Within r2SCAN, monoclinic La$_2$PdPtSn$_4$ (Pm) (remark: metallic, and in good metals electrons carry most of the heat) is found to have a Pugh ratio (K/G) of 2.58, a compressional wave velocity of 3.83 km/s, a shear sound velocity of 1.94 km/s, an average sound velocity of 2.17 km/s, a Debye temperature of 220 K and a minimum lattice contribution to the thermal conductivity of 0.50 W/m·K.
tetragonal TaNiPt$_2$ (I4/mmm) was studied in r2SCAN, where its mean atomic volume equals 14.5 Å³/atom.
Y2RhSi2 (C2/m) was studied in r2SCAN (remark: metallic, and in good metals electrons carry most of the heat), where its Pugh ratio (K/G) equals 1.53, its compressional wave velocity equals 6.01 km/s, its shear sound velocity equals 3.55 km/s, its average sound velocity equals 3.93 km/s, its Debye temperature equals 434 K and its minimum lattice contribution to the thermal conductivity equals 1.0 W/m·K.
Within r2SCAN+U, Ba2Nd2Fe4O11 (Cmmm) is found to have a Pugh ratio (K/G) of 1.90, a compressional wave velocity of 6.42 km/s, a shear sound velocity of 3.57 km/s, an average sound velocity of 3.98 km/s, a Debye temperature of 506 K and a minimum lattice contribution to the thermal conductivity of 1.4 W/m·K.
tetragonal Sr$_2$ZrTiO$_6$ (P4mm) was studied in r2SCAN, where its mean atomic volume equals 13.2 Å³/atom.
CuC2O2N2H10Cl2 (P-1) was studied in r2SCAN+rVV10, where its distance to the convex hull equals 370 meV per atom, its cohesive energy per atom equals 3.55 eV atom⁻¹ and its theoretical density equals 2.18 g cm⁻³.
orthorhombic La$_2$AgIn$_3$ (Pmm2) was studied in r2SCAN, where its net magnetization equals 0.030 T and its electron spin polarisation at ε$_F$ equals -9 %.
Y3Au4Al4 (Immm) was studied in r2SCAN, where its real part of the dielectric function at 633 nm equals -6.2 and its imaginary dielectric function ε$_2$(633 nm) equals 10.
orthorhombic Sr$_2$Pd$_2$GaAl (Ibam) was studied in r2SCAN, where its L* (CIELAB colour) equals 85, its a* equals -2, its color parameter b* equals 11 and its CIELAB chroma equals 11.
Ti2Fe3Ge2 (R3m) was studied in r2SCAN, where its mean Bader atomic volume of titanium equals 9.9 Å^3, its mean Bader atomic volume of iron equals 13.2 Å^3 and its mean Bader atomic volume of germanium equals 17.2 Å^3.
Within r2SCAN+rVV10 shifted to the HSE06 gap, C12H12N2O2S2 (P-1) is found to have a refractive index n at 21° from [010] (λ = 589 nm) of 1.59, an index of refraction at 589 nm along a principal axis tilted 24° from a of 1.93 and a refractive index n for 589 nm light polarised at 31° to the c axis of 2.15.
Within r2SCAN, hexagonal YCu$_4$Ga$_6$ (P$\bar{6}$m2) (remark: metallic, and in good metals electrons carry most of the heat) is found to have a Pugh ratio (K/G) of 3.72, a compressional wave velocity of 4.35 km/s, a shear sound velocity of 1.93 km/s, an average sound velocity of 2.18 km/s, a Debye temperature of 261 K and a minimum lattice contribution to the thermal conductivity of 0.74 W/m·K.